DFT results

When the gas-phase ion-pair formation e⁻ + SiI(OMe)3 → SiI(OMe)2⁻ + OCH3⁺ (rearranged) + e⁻ is calculated with PBE0-D3(BJ)//ωB97X-D3(BJ) (remark: not checked against measurements), the minimum energy thermochemically required for the reaction at 0 K is 9.93 eV.
We ran DFT (r2SCAN) on molecular O₂ at an interstitial site in a-In-Zn-O (In:Zn atomic ratio 1:3) (charge -2, as a peroxide ion, with O bonded to Zn at 1.91 Å, Zn at 2.10 Å, and O bonded to Zn at 2.17 Å, In at 2.26 Å, In at 2.34 Å) (remark: a learned potential made the glass) and found that its bond distance R_O–O is 1.476 Å, its harmonic frequency of the defect's highest localized mode with the host clamped is 877 cm⁻¹ and its ⟨q_Bader⟩ of those O atoms is -0.71 e.
When the nearest metal to an H on metal at an O vacancy holding one H (charge -1; with two electrons trapped on metals) in a-InGaZnO₄ model prepared by cooling at 270 K/ps is calculated with HSE06 ΔSCF on r2SCAN geometries (remark: not checked against measurements; a learned potential made the glass; most sites may ionize in a larger cell; most sites include a lasting rearrangement of the glass; most sites are probably less stable than at charge +1), the 1σ spread of the Zn 2p core-level binding-energy shift over 7 sites where that atom is Zn is 0.23 eV.
When gaseous CoF2(NH2)⁺ (sextet, cation of: amidodifluorocobalt) is calculated with ωB97X-D3(BJ) (remark: a ground state's spin is unsure), the distance from central Co to ligand F is 1.684 Å, the Co–N distance is 2.000 Å, the angle F-Co-F is 148 deg and the angle subtended at Co by F and N is 106 deg.